| Crystal | Space group | Case | Method | Result |
|---|---|---|---|---|
| Ir3RhAl4 | Im-3m, No. 229 | - | PET-OMAD-S (machine-learned potential) | GH 110.6 GPa; Young's modulus (Voigt–Reuss–Hill average) 284.0 GPa; frequency of the highest optical mode at Γ in the computed cell 342.1 cm^-1; energy of mixing ΔE_mix (reference states: IrAl and RhAl, both in space group Pm-3m) -2.934 meV atom⁻¹; Hill-averaged Poisson ratio 0.284; polycrystalline longitudinal sound velocity 5.457 km s⁻¹ |
| hexagonal lanthanum oxysulfide | P-3m1, No. 164 | (0001) in-plane biaxial strain of +0.8% | HSE06@PBE | calculated lowest direct band-gap energy E_dir 4.826 eV |